Simulation summary

| formula | case | theory | remark | result |
|---|---|---|---|---|
| reaction Si3H8* → SiH3SiH2* + SiH3* on Si-terminated tetragonal MoSi2(112) precovered with 12.1 O per nm² | lateral cell area: 1.24 nm² | harmonic transition-state theory on optB88-vdW//rev-vdW-DF2 | the same calculation in rev-vdW-DF2 missed its lab check on clean surfaces' barriers; the layer has a lower arrangement that the search missed; the surface itself rearranges; may include a further rebuilding of the surface; a lower path, on which other bonds change too, may exist; only an estimate, as no saddle converged | log10 of the probability of reaction per impinging gas molecule at 300 °C, provided the layer does not block it -8.3 |
| surface reaction MoCl5_ads → MoCl4_ads + Cl_ads on Mo(110) with 10.7 × 10¹⁴ cm⁻² of preadsorbed Si | lateral cell area: 1.12 nm² | harmonic transition-state theory on RPBE//rev-vdW-DF2 | no saddle, as the path falls straight to the products; may be too fast, as any rise to the separated fragments isn't counted | log10 of the reactive sticking probability at 300 °C 0.0 |
| the reaction Rh(cod)(Cp)* → Rh(cyclo[CCHCHCHCH])(cod)* + H* on Rh(111) precovered with 3.8 NH per nm² | 1.57 nm² cell, cod: 1,5-cyclooctadiene | harmonic transition-state theory on rev-vdW-DF2 | this method missed its lab check on clean surfaces' barriers; any barrier to entering the layer is left out; may be too fast, as any rise to the separated fragments isn't counted | log10 of the probability of reaction per impinging gas molecule at 300 °C, provided the layer does not block it 0.0 |
| reaction Ru(PhEt)(chd)* → Ru(chd)* + PhEt* on Ru(0001) precovered with 1.3 PhEt per nm² | 1.59 nm² cell, PhEt: ethylbenzene, chd: 1,3-cyclohexadiene | harmonic transition-state theory on optB88-vdW//rev-vdW-DF2 | the same calculation in rev-vdW-DF2 missed its lab check on clean surfaces' barriers; any barrier to entering the layer is left out; the saddle is mainly another motion than the bond's breaking; may be too fast, as any rise to the separated fragments isn't counted | log10 of the probability of reaction per impinging gas molecule at 300 °C, provided the layer does not block it -1.2 |
| surface reaction (CH3)3CNH2_ads → CH3C(CH2)(CH3)NH2_ads + H_ads on Ir(111) with 11.6 × 10¹⁴ cm⁻² of preadsorbed F | lateral cell area: 1.03 nm² | harmonic transition-state theory on optB88-vdW//rev-vdW-DF2 | the same calculation in rev-vdW-DF2 missed its lab check on clean surfaces' barriers; any barrier to entering the layer is left out; may be too fast, as any rise to the separated fragments isn't counted | log10 of the probability of reaction per impinging gas molecule at 300 °C, provided the layer does not block it 0.0 |
| reaction AlH3(N(CH3)3)* → AlH2(N(CH3)3)* + H* on Al/Sc-terminated Al3Sc(111) precovered with 6.9 Cl per nm² | lateral cell area: 1.16 nm² | harmonic transition-state theory on optB88-vdW//rev-vdW-DF2 | the same calculation in rev-vdW-DF2 missed its lab check on clean surfaces' barriers; may be too fast, as any rise to the separated fragments isn't counted | log10 of the probability of reaction per impinging gas molecule at 300 °C, provided the layer does not block it 0.0 |
| the reaction Cu(hfac)2* → Cu(hfac)* + hfac* on Al-terminated θ-CuAl2(001) precovered with 2.7 C2H5 per nm² | 1.83 nm² cell, hfac: hexafluoroacetylacetonate | harmonic transition-state theory on rev-vdW-DF2 | this method missed its lab check on clean surfaces' barriers; the surface itself rearranges; DFT didn't follow the whole path; may be too fast, as any rise to the separated fragments isn't counted | log10 of the probability of reaction per impinging gas molecule at 300 °C, provided the layer does not block it 0.0 |
| reaction TiCpCl3* → Ti(cyclo[CCHCHCHCH])Cl3* + H* on Si-terminated C54-TiSi2(111) precovered with 8.8 Cl per nm² | lateral cell area: 1.36 nm² | harmonic transition-state theory on RPBE//rev-vdW-DF2 | the barrier may be too high, as the path starts above the reactants' lowest state; the surface itself rearranges; counts from the reactant's rearranged layer; the top may be too high, as its layer is in a higher form than the reactant's; the search may have missed a lower arrangement of the layer; may include a further rebuilding of the surface; may be too fast, as any rise to the separated fragments isn't counted | log10 of the probability of reaction per impinging gas molecule at 300 °C, provided the layer does not block it -38.1 |
| reaction Ni(tmeda)Cl2* → Ni(CH3N(CH2)CH2CH2N(CH3)CH3)Cl2* + H* on Al/Ni-terminated NiAl(110) precovered with 6.1 Cl per nm² | 1.64 nm² cell, tmeda: tetramethylethylenediamine | harmonic transition-state theory on r²SCAN+rVV10//rev-vdW-DF2 | the same calculation in rev-vdW-DF2 missed its lab check on clean surfaces' barriers; the search may have missed a lower arrangement of the layer; the barrier may be too low, as DFT didn't follow the whole path; any barrier to entering the layer is left out; may be too fast, as any rise to the separated fragments isn't counted; may be bound too weakly, as this method favours another spin | log10 of the probability of reaction per impinging gas molecule at 300 °C, provided the layer does not block it -1.1 |